Computed values

With r2SCAN + spin-orbit coupling, we obtain for bismuth vanadium tetraoxide (space group C2/c) a r2SCAN+SOC band gap of 3.23 eV.
Calculations on BeH₃Na (space group P2₁/c) with DFT-r2SCAN yield a distance to the convex hull of 12 meV per atom, a cohesive energy of 2.63 eV/atom and a D_calc of 1.08 g/cm3.
With r2SCAN+U, we obtain for LiMn₂(PO₄)₂·2H₂O (space group P1) an electron m* (∥ a) of 3.5 m₀.
With DFT-r2SCAN, we obtain for Co₂InZn (space group Pmmm) an avg. Im ε_inter for λ from 800 to 2500 nm of 11.
Calculations on C32H36Al2Cl2CrN2S2 (space group P-1) with r2SCAN+rVV10 yield a Cl 3p orbital occupancy per atom of 5.4 and an occupied Cl 3p band centre relative to the VBM of -3.83 eV.
With DFT-r2SCAN, we obtain for MgAg4Al (space group Amm2) a R at λ = 450 nm of 68 %, a R at λ = 550 nm of 69 %, a R at λ = 633 nm of 72 % and a R at λ = 650 nm of 73 %.
With DFT-r2SCAN, we obtain for LaAu2Ga2Sn (space group P-3m1) a Sn 5p orbital occupancy per atom of 2.6 and a band center ε_5p − E_F of occupied Sn states of -3.62 eV.
With DFT-HSE06, we obtain for MnTe₃TiTl (space group P2₁/m) a calculated E_g (direct) of 1.13 eV and a calculated band gap with SOC of 1.00 eV.
With DFT-r2SCAN, we obtain for Mo₄Nb₃V (space group Pmmm) a maximum ρλ over the transport axes of 9.12 ×10⁻¹⁶ Ω m².
With DFT-r2SCAN, we obtain for NiIr4 (space group I4/m) a nickel electric field gradient (V_zz) of 0.41 ×10²¹ V/m², an electric field gradient asymmetry η at the nickel nucleus of 0.00, a Ni quadrupolar coupling magnitude of 1.61 MHz and a highest pure quadrupole resonance frequency of nickel of 0.807 MHz.
With DFT-r2SCAN, we obtain for CoFeP₂Zr (space group I4̄m2) a volume of 12.8 A^3/atom.
Calculations on Bi8Ti4O21 (space group C2) with r2SCAN + spin-orbit coupling yield a SOC-induced valence-band spin splitting of 9 meV, a conduction-electron spin splitting of 12 meV and a k-linear conduction-band spin-splitting coefficient of 0.18 eV Å.
With DFT-r2SCAN, we obtain for CoHfInRh (space group F4̄3m) an imaginary part of the interband dielectric function at 3 eV of 14 and an imaginary part of the interband dielectric function at 5 eV of 11.
Calculations on Pt₁₂Y₃Zn (space group P4/mmm) with DFT-r2SCAN yield a ⟨V_Bader⟩(Y) of 12.1 Å3, a ⟨V_Bader⟩(Pt) of 18.3 Å3 and a ⟨V_Bader⟩(Zn) of 10.0 Å3.
With DFT-HSE06, we obtain for BEuO₁₂S₃ (space group C2/c) a calculated E_g (direct) of 2.74 eV.
With DFT-r2SCAN, we obtain for AuCa (space group Pnma) a ⟨q_Bader⟩(Ca) of 1.40 e and a ⟨q_Bader⟩(Au) of -1.40 e.